Calculated properties

formula  space group  case  functional  remark  result
orthorhombic Hf3Rh6Zn2Ga  Immm, #71  -  r2SCAN+SOC  doubtful: it includes the strain energy of another functional's geometry  formation energy -0.9 eV atom⁻¹
trigonal NaGeO6I  P312, #149  -1% biaxial strain parallel to (0001)  GGA-PBEsol  without LO-TO splitting  highest Γ-point phonon frequency 699 1/cm
rhombohedral ordered ScSb0.5As0.5  R-3m, #166  -  GGA-PBEsol  -  formation energy -1.2 eV atom⁻¹
rock salt SrO  Fm-3m, #225  sheared by +3.6% between the [001] and [110] axes  PET-OMAD-S (machine-learned potential)  -  lowest ω_opt(Γ) (< 0 if imaginary) 194.3 1/cm
RhSn2  Fm-3m  +1% biaxial strain in the (001) plane  PET-MAD-S 1.6 (machine-learned potential)  -  strain energy per atom 1.862 meV/atom; mean in-plane stress (negative in compression) 1.397 GPa
monoclinic HfZrSnS6  Cm, #8  -  rVV10  without LO-TO splitting  highest Γ-point phonon frequency 320 1/cm
tetragonal Cu3Al  P4/mmm, #123  -  r²SCAN  -  average volume per atom 12 Å³/atom
tetragonal ZnAl2SnSb4  I-42m, #121  -  r²SCAN  -  D_calc 4.937 g cm⁻³; ⟨d_NN⟩ 2.673 Å; lattice parameter a 6.247 Å; c-axis lattice parameter 12.50 Å; ⟨d⟩ from the Sb site to its 4 NNs 2.707 Å
tetragonal Zr2VC3  I4/mmm, #139  -  r²SCAN  -  N(E) within ~0.2 eV of E_F 0.376 states/eV per atom; direction-averaged Drude plasma frequency 4.314 eV; in-plane Drude plasma frequency 4.136 eV; bare c-axis plasma frequency ω_p,c 4.649 eV; ρ × λ (directional average) 13.14 10⁻¹⁶ Ω m²; basal-plane ρλ 13.59 10⁻¹⁶ Ω m²
rhombohedral ordered In0.8Ga0.2P  R3m, #160  -  GGA-PBEsol  without LO-TO splitting  highest Γ-point phonon frequency 357 1/cm
cubic MnIrCoGe  F-43m, #216  at 3 gigapascals  LDA  -  N(E) within ~0.2 eV of E_F 0.453 states/eV per atom; avg. Fermi velocity v_F 3.702 10⁵ m/s; spin polarization near the Fermi level 14.83 %; maximum local spin moment 3.172 μ_B
cubic TiAuAl  F-43m, #216  -  LDA  -  formation energy -0.5 eV atom⁻¹
tetragonal LaAlPAs  P-4m2, #115  in the unit cell of InAlPAs  LDA  -  calculated energy gap 0.0 eV
cubic LiRu2Si  Fm-3m, #225  -  GGA-PBEsol  -  D_calc 8.306 g cm⁻³; ⟨d_NN⟩ 2.488 Å; lattice parameter a 5.745 Å; ⟨d⟩ from the Ru site to its 8 NNs 2.488 Å
tetragonal Cu3Ga2Al  P4/mmm, #123  in the unit cell of Ni3Ga2Al  GGA-PBEsol  -  N(E) within ~0.2 eV of E_F 0.320 states/eV per atom; direction-averaged Drude plasma frequency 7.744 eV; in-plane Drude plasma frequency 7.873 eV; bare c-axis plasma frequency ω_p,c 7.478 eV; ρ × λ (directional average) 7.748 10⁻¹⁶ Ω m²; basal-plane ρλ 7.628 10⁻¹⁶ Ω m²
monoclinic Ba9TeSe2  C2/m, #12  -  AM05  doubtful: it includes the strain energy of another functional's geometry  formation energy -0.9 eV atom⁻¹